Simulation summary

According to HSE06, Mg4GeSe2S3 [Cm] has a mean electron effective mass of 0.13 electron masses.
At the SevenNet-l3i5 (machine-learned potential) level, InLaSb2Te6 [Imm2] shows a formation energy of -0.4 eV per atom.
According to r2SCAN, α′-digallium trisulfide [Cc] (at 4 GPa) (remark: doubtful: two programs disagree under PBEsol) has a mean distance to the nearest neighbour of 2.226 Å, a shortest distance from Ga to its first shell of neighbours of 2.185 Å and a longest distance from Ga to its first shell of neighbours of 2.305 Å.
At the HSEsol level, Ir6TiHfSc4 [C2/m] (+1% biaxial strain in the (100) plane) shows a calculated band gap of 0.0 eV.
According to AM05+SOC, VNbS3Te [P3m1] has a net magnetic moment of 0.1 μB per atom.
According to PET-OMat-S (machine-learned potential), ZnTiSb [P4/nmm] has an elastic constant C44 of 18.37 GPa and a Poisson's ratio (Hill average) of 0.331.
According to r2SCAN, Cu3Au-type SnNi3 (remark: doubtful) has an electron-phonon coupling constant λ of 0.101 and an electrons' mean free path at 300 K of 16.16 nm.
At the vdW-DF3-opt1 level, ZrIr2Zn [P4/mmm] (+1.5% biaxial strain in the (110) plane, other dimensions held) shows a calculated band gap of 0.0 eV.